- amorphous InGaZnO₄ with a surface OH density of 6.9 nm⁻², band of the symmetric C-H stretch of CH2 bonded to C and N (2 modes per cell) at the reacting site before the step O-H* + O-SiH2(NEt2)* → (O)2SiH2* + HNEt2 (earlier: SiH2(NEt2)2 binds at O-H and loses NEt2 as HNEt2), 1.2 nm² cell: DFT (PBEsol) (remark: not checked against measurements; one small patch, and a learned potential made the glass; rough, from few k-points) integrated IR absorption intensity per cell, summed over both in-plane polarisations 47 km/mol
- low-cristobalite SiO₂(101) (single-silanol coverage: 4.9 nm⁻²), band of the rock of CH3 bonded to N (the 2nd highest in wavenumber of 3 such; 3 modes per cell) at the reacting site after the step O-H* + HfCp(NMe2)3 → O-Hf(NMe2)3* + CpH, 1.6 nm² cell: DFT (PBEsol) (remark: not checked against measurements; the product may have lower forms) IR intensity per cell with the field normal to the surface 0.4 km/mol
- a-Si₃N₄ with NH₂ and NH surface densities of 4.3 and 4.3 nm⁻², band of the antisymmetric N-H stretch of NH2 bonded to Si (the lower in wavenumber of 2 such; one mode per cell) at the reacting site before the step N-H* + SiMe3(NMe2) → N-SiMe3* + HNMe2, 1.2 nm² cell: r2SCAN+rVV10 (remark: not checked against measurements; one small patch, and a learned potential made the glass) IR intensity per cell with the field normal to the surface 0.6 km/mol
- clean Si(001)-(2×1) surface, band of the bend of SiH bonded to three Si (2 modes per cell) at the reacting site after the step Ge2H6(g) → Ge2H5* + H* (at neighbouring atoms of two dimers in one row (bare Si and bare Ge)), 2.4 nm² cell: DFT (PBEsol) (remark: not checked against measurements; the product may have lower forms) IR intensity per cell with the field normal to the surface 0.1 km/mol